Computed values

According to r²SCAN+rVV10, a self-trapped electron polaron in monoclinic Rb2SrThS4 [P2/m] (remark: no self-trapped carrier was found) has a polaron stabilization energy of 0.00 eV.
At the r²SCAN level, a self-trapped hole in ZrCuSiAs-type LaZnAsO [P4/nmm] (remark: no self-trapped carrier was found) shows a polaron stabilization energy of 0.00 eV.
At the r²SCAN level, a self-trapped electron polaron in monoclinic Na5Hf2F13 [C2/m] shows a polaron stabilization energy of 1.27 eV, an energy level below the conduction band minimum of 2.96 eV, a distortion energy E_dist of 1.69 eV and a barrier height for site-to-site hopping of 0.42 eV.
At the r²SCAN level, a self-trapped hole (STH) in monoclinic Al4GeO8 [C2/m] shows a polaron stabilization energy of 0.87 eV, a level energy relative to the VBM (E − E_VBM) of 2.22 eV, a distortion energy E_dist of 1.35 eV and a barrier height for site-to-site hopping of 0.34 eV.
At the r²SCAN level, a self-trapped electron in AgInW2O8 [P2/c] shows a polaron stabilization energy of 0.41 eV, an energy level below the conduction band minimum of 1.10 eV, a distortion energy E_dist of 0.69 eV and a barrier height for site-to-site hopping of 0.08 eV.
According to r²SCAN, a self-trapped electron polaron in triclinic ordered Ga1.5Al0.5O3 [P-1] (remark: no self-trapped carrier was found) has a polaron stabilization energy of 0.00 eV.
At the r²SCAN+rVV10 level, a self-trapped electron in CuAlBr4 [P-42c] (remark: no self-trapped carrier was found) shows a polaron stabilization energy of 0.00 eV.
According to r²SCAN, a self-trapped hole (STH) in rhombohedral CdGa4P4S [R3m] (remark: no self-trapped carrier was found) has a polaron stabilization energy of 0.00 eV.
According to r²SCAN, a self-trapped electron polaron in monoclinic K3NaTh2O6 [C2/c] (remark: no self-trapped carrier was found) has a polaron stabilization energy of 0.00 eV.
According to r²SCAN, a self-trapped electron polaron in orthorhombic Sc2S3 [Fddd] (remark: no self-trapped carrier was found) has a polaron stabilization energy of 0.00 eV.
At the r²SCAN+rVV10 level, a self-trapped electron polaron in monoclinic Cu2CdGeTeSe3 [Cm] (remark: no self-trapped carrier was found) shows a polaron stabilization energy of 0.00 eV.
According to r²SCAN+rVV10, a self-trapped hole in La10Se19 [P42/n] has a polaron stabilization energy of 0.14 eV.
According to r²SCAN, a self-trapped hole (STH) in triclinic AgBi3O2(PO4)2 [P1] has a polaron stabilization energy of 0.95 eV, a level energy relative to the VBM (E − E_VBM) of 1.98 eV, a distortion energy E_dist of 1.03 eV and a barrier height for site-to-site hopping of 0.46 eV.
According to r²SCAN, a self-trapped hole (STH) in orthorhombic CsOH·2H2O [Pca21] has a polaron stabilization energy of 1.66 eV, a level energy relative to the VBM (E − E_VBM) of 3.98 eV and a distortion energy E_dist of 2.32 eV.
According to r²SCAN, a self-trapped electron in FeAl3 [P42/mnm] (remark: no self-trapped carrier was found) has a polaron stabilization energy of 0.00 eV.
According to r²SCAN, a self-trapped electron in BaGa4O7 [Pmn21] (remark: no self-trapped carrier was found) has a polaron stabilization energy of 0.00 eV.